Computed values

[DFT-PBE] NaLiMo2O6 (R32) (remark: doubtful: it includes the strain energy of another functional's geometry): mixing energy relative to NaMoO3 and LiMoO3 in the R-3c structure = 20.11 meV atom⁻¹